Ru4GeSi3 (R3), +1.2% isotropic strain within the (11-20) plane / r2SCAN0 (remark: doubtful: the step to a band edge, which was taken from another method's bands, may not hold here) / computed band gap 1.4 eV
In2TiAlSbAs3 (Cm) / GGA-PBEsol / computed band gap 0.0 eV
Be3MgO4 (I-42m), -1.5% equibiaxial strain in (100), other strain components zero / r²SCAN / computed band gap 6.9 eV
Ba2RuTaO6 (Fm-3m) / HSE / computed band gap 0.0 eV
TiTa2NbN4 (R3m), at 6 gigapascals / DFT-LDA / computed band gap 0.0 eV
Ti7NiSi8 (Cm), -1.5% biaxial strain in the (001) plane / GGA-PBE / computed band gap 0.0 eV
Hf3V2Se8Te2 (P3m1), under uniaxial strain of +1.5% in the [1-100] direction, other dimensions fixed / DFT-LDA / computed band gap 0.0 eV
H4NBr (P-43m) / GGA-PBEsol / computed band gap 4.2 eV